{"compound": "Sc4Ni2In3Si", "space_group": "Pmm2", "method": "DFT (r2SCAN)", "formation energy from the elements [eV per atom]": -0.58}
{"compound": "In1 Nb3 O6", "space_group": "P6322", "method": "DFT (r2SCAN)", "formation energy from the elements [eV per atom]": -2.39}